{"compound": "bare Pt(111)", "system": "one impact of a neutral 4 eV Xe atom, incident at 45° from the normal, on a line that passes 1.69 Å from Pt at the top and 0.41 Å from Pt at the top, slab at 0 K, depths below the host's highest atom, negative above it", "method": "r2SCAN molecular dynamics", "remark": "one trajectory, not a mean", "distance from the projectile to the nearest atom at 143 fs [Å]": 2.36, "distance from the projectile to the nearest atom at 179 fs [Å]": 2.85, "distance from the projectile to the nearest atom at 245 fs [Å]": 2.99, "distance from the projectile to the nearest atom at 305 fs [Å]": 3.62, "distance from the projectile to the nearest atom at 365 fs [Å]": 4.16, "distance from the projectile to the nearest atom at 425 fs [Å]": 4.61}